According to LC-ωPBE-D3(BJ)/SMD//B3LYP-D4, the aqueous oxidation of the Si-H bond of Si(SiH3)F2-H (a cluster model of silicon) by H2O2 (3 further explicit waters, etchant at 1 mol/L, multistep oxidation) (remark: this method missed its lab check; the change with temperature is unreliable) has a log10 of the Eyring rate per bond in s⁻¹ (80 °C, 1 mol/L of etchant) of -5.9.
According to DLPNO-CCSD(T)/CBS//B3LYP-D4 plus ωB97M-V/SMD solvation, the aqueous cleavage of the Si-O bond of Si(OH)2-O in the ring Si(OH)2O(Si(OH)2O) (a cluster model of strained SiO2) by HF (3 further explicit waters, etchant at 1 mol/L, associative path) (remark: this method missed its lab check; the change with temperature is unreliable) has a log10 of the Eyring rate per bond in s⁻¹ (80 °C, 1 mol/L of etchant) of 6.4.
According to LC-ωPBE-D3(BJ)/SMD//B3LYP-D4, the aqueous oxidation of the Si-H bond of Si(OSiH3)(SiH3)(OH)-H (a cluster model of silicon with oxygen) by HO2⁻ (3 further explicit waters, etchant at 1 mol/L, multistep oxidation) (remark: this method missed its lab check; the change with temperature is unreliable) has a log10 of the Eyring rate per bond in s⁻¹ (80 °C, 1 mol/L of etchant) of 0.8.
At the ωB97M-V/C-PCM//B3LYP-D4 level, the reaction of H₂SO₄ with Si(OH)₃–OSi(OH)₃ (model compound for SiO₂) that cleaves the Si–O linkage in aqueous solution (3 further explicit waters, etchant at 1 mol/L, its parts already together, associative path) (remark: this method missed its lab check; the change with temperature is unreliable) shows a log10 of the Eyring rate per bond in s⁻¹ (80 °C, 1 mol/L of preassociated etchant) of 1.3 and a log10 of the Eyring rate per bond in s⁻¹ (160 °C, 1 mol/L of preassociated etchant) of 1.4.
At the DLPNO-CCSD(T)/CBS//B3LYP-D4 plus ωB97M-V/SMD solvation level, the Si–H oxidation reaction between SiH₃-H and H₂O₂ in water (3 further explicit waters, etchant at 1 mol/L, one-step oxidation) (remark: this method missed its lab check; the change with temperature is unreliable) shows a log10 of the Eyring rate per bond in s⁻¹ (80 °C, 1 mol/L of etchant) of -9.7.
According to LC-ωPBE-D3(BJ)/SMD//B3LYP-D4, the splitting of Al(OH)₂(H₂O)-OAl(OH)₂(H₂O) (Al₂O₃ model cluster) at the Al–O bond by H₂O₂ (its O–O bond remaining unbroken) under aqueous conditions (3 further explicit waters, etchant at 1 mol/L, a path on which the metal first binds the new group) (remark: this method missed its lab check; the change with temperature is unreliable; the metal has fewer neighbors than in many solids, so may react far more easily than its film; the metal may hold too few waters; ωB97M-V's barriers on metals are below measured ones; forms with a further bridge, which can be much lower, were left out) has a log10 of the Eyring rate per bond in s⁻¹ (80 °C, 1 mol/L of etchant) of 3.0.
According to LC-ωPBE-D3(BJ)/SMD//B3LYP-D4, the aqueous cleavage of the Si-Si bond of SiH(GeH3)2-SiH3 (a cluster model of SiGe) by F⁻ (3 further explicit waters, etchant at 1 mol/L, associative path) (remark: this method missed its lab check; the change with temperature is unreliable) has a log10 of the Eyring rate per bond in s⁻¹ (80 °C, 1 mol/L of etchant) of -8.3.
At the LC-ωPBE-D3(BJ)/SMD//B3LYP-D4 level, the aqueous cleavage of the Si-N bond of Si(NHSiH3)2F-NHSiH3 (a cluster model of silicon nitride) by water (helped by H3PO4) (3 further explicit waters, etchant at 1 mol/L, associative path) (remark: this method missed its lab check; the change with temperature is unreliable; ωB97M-V's Si-N barriers are far below those from measured etch rates) shows a log10 of the Eyring rate per bond in s⁻¹ (80 °C, 1 mol/L of etchant) of 3.1 and a log10 of the Eyring rate per bond in s⁻¹ (160 °C, 1 mol/L of etchant) of 4.6.
At the r2SCAN-D4/SMD//B3LYP-D4 level, Si-Si bond cleavage in Si(SiH₃)₂(OH)-SiH₃ (a cluster model of silicon) by HF in aqueous solution (1 further explicit water, etchant at 1 mol/L, associative path) (remark: this method missed its lab check; the change with temperature is unreliable; a lower path may exist) shows a log10 of the Eyring rate per bond in s⁻¹ (80 °C, 1 mol/L of etchant) of -9.2.
At the r2SCAN-D4/SMD//B3LYP-D4 level, the reaction of HBr with Ge(OH)₃–OGe(OH)₃ (model compound for GeO₂) that cleaves the Ge–O linkage in aqueous solution (3 further explicit waters, etchant at 1 mol/L, its parts already together, associative path) (remark: this method missed its lab check; the change with temperature is unreliable) shows a log10 of the Eyring rate per bond in s⁻¹ (80 °C, 1 mol/L of preassociated etchant) of 5.9.
At the ωB97M-V/C-PCM//B3LYP-D4 level, the aqueous oxidation of the Si-As bond of SiH2(OH)-AsH2 (a cluster model of arsenic-doped silicon) by H2O2 (3 further explicit waters, etchant at 1 mol/L, multistep oxidation) (remark: this method missed its lab check; the change with temperature is unreliable) shows a log10 of the Eyring rate per bond in s⁻¹ (80 °C, 1 mol/L of etchant) of -4.0.
At the PBE0-D3(BJ)/SMD//B3LYP-D4 level, the aqueous cleavage of the Ge-Ge bond of GeH2(GeH3)-GeH3 (a cluster model of germanium) by HF with HCl (3 further explicit waters, etchant at 1 mol/L, its parts already together, direct path with no adduct) (remark: this method missed its lab check; the change with temperature is unreliable; ωB97M-V's barriers for Ge and SiGe are far above those from measured etch rates) shows a log10 of the Eyring rate per bond in s⁻¹ (80 °C, 1 mol/L of preassociated etchant) of -12.2.
At the ωB97M-V/C-PCM//B3LYP-D4 level, the aqueous cleavage of the Ti-N bond of Ti(OH)3-NH2 (a cluster model of the oxidised surface of a nitride of Ti) by HO2⁻ (keeping its O-O bond) (3 further explicit waters, etchant at 1 mol/L, a path on which the metal first binds the new group) (remark: this method missed its lab check; the change with temperature is unreliable; the metal has fewer neighbors than in many solids, so may react far more easily than its film; the metal may hold too few waters; ωB97M-V's barriers on metals are below measured ones) shows a log10 of the Eyring rate per bond in s⁻¹ (80 °C, 1 mol/L of etchant) of 5.3.
According to PBE0-D3(BJ)/SMD//B3LYP-D4, Si–C bond hydrolysis of the low-k SiCOH model cluster SiF₃-CH₃ in liquid water (2 further explicit waters, in pure water, associative path) (remark: this method missed its lab check; the change with temperature is unreliable) has a log10 of the Eyring rate per bond in s⁻¹ (80 °C, in pure water) of -10.9 and a log10 of the Eyring rate per bond in s⁻¹ (160 °C, in pure water) of -8.2.
According to LC-ωPBE-D3(BJ)/SMD//B3LYP-D4, Si-Si bond cleavage in SiH₂(OH)-SiH₃ (a cluster model of silicon) by HF in aqueous solution (3 further explicit waters, etchant at 1 mol/L, associative path) (remark: this method missed its lab check; the change with temperature is unreliable) has a log10 of the Eyring rate per bond in s⁻¹ (80 °C, 1 mol/L of etchant) of -3.2.
At the LC-ωPBE-D3(BJ)/SMD//B3LYP-D4 level, the Zr–N hydrolysis step in wet etching of surface-oxidized zirconium nitride by pure water (Zr(OH)₃-NHZr(OH)₃ cluster) (3 further explicit waters, in pure water, hydrolysis) (remark: this method missed its lab check; the change with temperature is unreliable; rough, as its top isn't a saddle; the metal has fewer neighbors than in many solids, so may react far more easily than its film; the metal may hold too few waters; ωB97M-V's barriers on metals are below measured ones; forms with a further bridge, which can be much lower, were left out) shows a log10 of the Eyring rate per bond in s⁻¹ (80 °C, in pure water) of 6.5 and a log10 of the Eyring rate per bond in s⁻¹ (160 °C, in pure water) of 7.9.